We ran r2SCAN+rVV10 on the reaction Mo(CO)6 → MoC6O6(NH2)* (in which the surface's Si-N bond parts, with what it took from the surface in brackets) at a full inhibitor layer of 2,2,6,6-tetramethyl-3,5-heptanedione (enol) (bound by Hthd + NH2* → C11H19O2* + NH3; 1.7 per nm²), less one molecule per cell, on non-crystalline Si₃N₄ with 4.3 surface NH₂ and 4.3 surface NH per square nanometer (in-plane cell area 1.16 nm²) (remark: one patch of a glass that a learned potential made; the reference layer relaxed to a lower form; the slab has a lower form) and found that its d_TS(O–Si), reacting atoms is 2.21 Å, its d_TS(C–N), reacting atoms is 1.49 Å and its d_TS(Si–N), reacting atoms is 2.00 Å.